According to TASK on r2SCAN+rVV10 geometries, HfS2 (P-3m1) with Re on 2.08% of the Hf sites (3.1×10²⁰ cm⁻³) (bulk layered crystal, periodic array of neutral dopants, at the undoped r2SCAN+rVV10 lattice, no spin-orbit coupling) (remark: not checked against measurements) has a total magnetic moment per dopant of 3 μB, a site-projected magnetic moment of Re of 2.41 μB and a spin magnetic moment on the atoms coordinating Re of 0.10 μB.

At the LAK on r2SCAN geometries level, anatase TiO2 (I41/amd) with W on 3.12% of the Ti sites (9.1×10²⁰ cm⁻³) (periodic array of neutral dopants, at the undoped r2SCAN lattice, no spin-orbit coupling) (remark: not checked against measurements) shows a total magnetic moment per dopant of 0.45 μB, a site-projected magnetic moment of W of 0.20 μB and a spin magnetic moment on the atoms coordinating W of -0.03 μB.

At the r2SCAN level, GaAlAs2:O (P-4m2, 6.25% of As sites, [O] = 1.4×10²¹ cm⁻³) (ordered alloy, periodic array of neutral dopants, at the undoped r2SCAN lattice, site symmetry mm2, no spin-orbit coupling) (remark: not checked against measurements; another form is close in energy, and other methods may prefer it) shows a total magnetic moment per dopant of 0.98 μB, a site-projected magnetic moment of O of 0.05 μB and a spin magnetic moment on the atoms coordinating O of 0.25 μB.

According to LAK on r2SCAN geometries, P63mc ZnO containing 2.6×10²¹ cm⁻³ of Mo_Zn substitutional defects (6.25% of Zn sites) (periodic charge-neutral dopants, lattice of the undoped crystal from r2SCAN, site point group m, no spin-orbit coupling) (remark: not checked against measurements; another form is close in energy, and other methods may prefer it) has a total magnetic moment per dopant of 2.96 μB, a site-projected magnetic moment of Mo of 2.36 μB and a spin magnetic moment on the atoms coordinating Mo of 0.23 μB.

According to TASK on r2SCAN geometries, ZnO (space group P63mc) with 1.39% Nb occupancy of the Zn sites (5.9×10²⁰ Nb atoms per cm³) (periodic charge-neutral dopants, lattice of the undoped crystal from r2SCAN, site point group m, no spin-orbit coupling) (remark: not checked against measurements; another form is close in energy, and other methods may prefer it) has a total magnetic moment per dopant of 1.29 μB, a site-projected magnetic moment of Nb of 1.04 μB and a spin magnetic moment on the atoms coordinating Nb of -0.03 μB.

At the HSE06 on r2SCAN geometries level, MgZnO2 (Pmc21) with 12.5% of the Mg sites occupied by Nb (2.6×10²¹ cm⁻³) (chemically ordered alloy, periodic neutral impurities, r2SCAN lattice of the undoped host, spin-orbit coupling neglected) (remark: not checked against measurements; unreliable, as the coarse k-mesh may polarize the carriers falsely) shows a total magnetic moment per dopant of 2.03 μB, a site-projected magnetic moment of Nb of 1.50 μB and a spin magnetic moment on the atoms coordinating Nb of 0.10 μB.

At the TASK on r2SCAN geometries level, InGaZnO4 (space group R3m) doped with 3.1×10²¹ cm⁻³ Pb on 25% of the In sites (Ga and Zn ordered into separate layers, periodic impurities in the neutral charge state, lattice vectors from r2SCAN before doping, SOC off) (remark: not checked against measurements; its carriers are neither clearly free nor bound) shows a total magnetic moment per dopant of 0.62 μB, a site-projected magnetic moment of Pb of 0.22 μB and a spin magnetic moment on the atoms coordinating Pb of 0.42 μB.

At the r2SCAN level, Ge (Fd-3m) doped with 0.781 at.% substitutional V (3.4×10²⁰ cm⁻³) (periodic neutral impurities, r2SCAN lattice of the undoped host, spin-orbit coupling neglected, conduction band minimum taken at the L point) (remark: not checked against measurements) shows a total magnetic moment per dopant of 2.2 μB, a site-projected magnetic moment of V of 2.01 μB and a spin magnetic moment on the atoms coordinating V of -0.15 μB.